At the ωB97X-D3(BJ) level, the encounter complex of HfF4 and CH3C(O)OH in the gas-phase protolysis yielding Hf(CH3C(O)O)F3 and HF (in the singlet electronic state) shows a d(Hf–F) for the bond broken by the reaction of 1.99 angstrom, a Hf-F MBO (bond broken on reaction) of 0.73, a d(H–O) for the bond broken by the reaction of 1.00 angstrom, a H-O MBO (bond broken on reaction) of 0.88, a Hf–O separation for the bond created by the reaction of 2.27 angstrom and a Mayer bond order of the Hf–O bond formed in the reaction of 0.36.